compound	symmetry	system	method	remark	result
LiS6Ti3	P-3m1, No. 164	tin at the titanium position (Sn_Ti) (site 2 of 2), 1 in 9	vdW-DF-C09	doubtful: it includes the strain energy of another functional's geometry	energy of substitution 3.8 eV
NbSi6Ta2	C222, No. 21	-	DFT (LDA)	-	density of electronic states g(E) within roughly 0.2 eV on either side of the Fermi level 0.373 states/eV per atom